Calculated properties

Compound & Case & Method & Remark & Result \\
\hline
a-SiO2 with an OH site density of 4.1 sites/nm² & reaction Ru(C6H6)(chd) → Ru(C6H6)* + chd (with further changes of bonds; Ru(C6H6)(chd) = (benzene)(1,3-cyclohexadiene)ruthenium), lateral cell area 1.45 nm², under 10 Pa of gas & transition-state theory on ωB97M-V//r2SCAN+rVV10 & r2SCAN+rVV10 missed its lab check on sticking probabilities; a lower path may exist; an upper limit; one patch of a glass that a learned potential made; other bonds change too; the adsorbed product is no minimum; the products lie above the transition state; the slab has a lower form & log10 of the net turnover frequency in s⁻¹ at 150 °C, neglecting competing reactions -9.2; log10 of the net turnover frequency in s⁻¹ at 250 °C, neglecting competing reactions -7.7; log10 of the net turnover frequency in s⁻¹ at 350 °C, neglecting competing reactions -6.6; log10 of the net turnover frequency in s⁻¹ at 450 °C, neglecting competing reactions -5.9 \\
a-Si3N4 slab terminated by NH2 (4.3 nm⁻²) and NH (4.3 nm⁻²) & reaction N-H* + MoCl5 → N-MoCl4* + HCl at a full inhibitor layer of octylphosphonic acid (bound by OctPO3H2 + NH2* → PC8H18O3* + NH3; 4.3 per nm²), less one molecule per cell,, lateral cell area 1.16 nm², under 10 Pa of gas & transition-state theory on r2SCAN+rVV10 & not checked against measurements; a higher saddle may lie on the way; from a constrained structure, not a true saddle; its edge-sharing tetrahedra may be unusually reactive; one patch of a glass that a learned potential made; the reference layer relaxed to a lower form; the slab has a lower form; with estimated vibrations & log10 of the net turnover frequency in s⁻¹ at 250 °C, neglecting competing reactions -30.7; log10 of the net turnover frequency in s⁻¹ at 400 °C, neglecting competing reactions -24.4; log10 of the net turnover frequency in s⁻¹ at 550 °C, neglecting competing reactions -20.3 \\